DFT results

Crystal; Symmetry; Theory; Result
TlGa3Al4I16; P1; DFT (r2SCAN); "shear modulus 3 GPa; Young's modulus 8 GPa"
RaAu; Pm-3m; DFT (r2SCAN); volume 34.5 Å³ per atom